Sb substitution for Si at the (103)[010] symmetric tilt GB in C11b-type MoSi2, one solute atom per 0.99 nm² | RPBE (remark: not checked against measurements) | segregation energy at the most stable site, relative to a substitutional site in bulk MoSi2 (negative = favorable segregation): -0.09 eV
Ni_Si substitutional defect at the coincidence-site interface of tetragonal-phase MoSi2(110) and Ti-terminated TiN(111), one solute atom per 0.71 nm², matched at 4:9 surface cells, rotated by 0.1°, TiN strained by 0.9% and 0.6% | RPBE (remark: not checked against measurements; an idealized interface, with no sites tried inside the TiN) | segregation energy at the most stable site, relative to a substitutional site in bulk MoSi2 (negative = favorable segregation): -0.72 eV
S substituting for Si at the coincidence interface of tetragonal MoSi2(110) with Ti(0001), substituting on the most compressed Si site, one solute atom per 0.71 nm², matched at 4:9 surface cells, rotated by 0.1°, Ti strained by 2.8% and 2.5% | DFT (r2SCAN) (remark: not checked against measurements; an idealized interface, with no sites tried inside the Ti; a lower structure may exist; a lower, rearranged form isn't counted) | E_seg vs. substitutional solute in bulk MoSi2 (E_seg < 0: segregation favored): -1.64 eV
Si on Mo at the coincident-site interface of tetragonal MoSi2 (110) and β Si3N4 (0001), substituting on the most open Mo site, one antisite atom per 0.53 nm², matched at 3:1 surface cells, rotated by 29.9°, Si3N4 strained by 3.1% and 2.8% | DFT (r2SCAN) (remark: not checked against measurements; an idealized interface, with no sites tried inside the Si3N4; the two sides sheared, so it depends on the coverage) | E_seg vs. substitutional solute in bulk MoSi2 (E_seg < 0: segregation favored): -4.25 eV